{"compound": "monoclinic Nb₅W₂Mo₅", "space_group": "C2/m", "method": "DFT (r2SCAN)", "electric field gradient (EFG) Vzz at tungsten nuclei [×10²¹ V/m²]": 3.01, "EFG asymmetry parameter η at the W site": 0.03}
{"compound": "monoclinic C₁₅H₁₈O₃", "space_group": "C2", "method": "r2SCAN+rVV10", "⟨V_Bader⟩(C) [Å3]": 8.8, "⟨V_Bader⟩(H) [Å3]": 6.2, "⟨V_Bader⟩(O) [Å3]": 15.7}
{"compound": "cubic SrCa₃Cu", "space_group": "Pm3̄m", "method": "DFT (r2SCAN)", "formation energy [eV atom⁻¹]": -0.01}
{"compound": "monoclinic Y₃Sc₇Pt₄", "space_group": "C2/m", "method": "DFT (r2SCAN)", "Y 4d projected DOS at the Fermi level (states/eV per Y atom)": 1.39, "Sc 3d projected DOS at the Fermi level (states/eV per Sc atom)": 1.13, "Pt 5d projected DOS at the Fermi level (states/eV per Pt atom)": 0.12}